Computed values

Calculations on a B interstitial defect in C (carbon) (Fd-3m, cubic) (neutral charge state with 1 unpaired electron) with DFT (PBEsol) (remark: from a small supercell, whose images affect the defect strongly) yield a distance from B to C (the 4th nearest C) of 1.64 Å, a stretching force constant between B and C (the 4th nearest C) of 9.3 eV/Å², a distance from B to C (the 5th nearest C) of 2.01 Å and a stretching force constant between B and C (the 5th nearest C) of 0.0 eV/Å².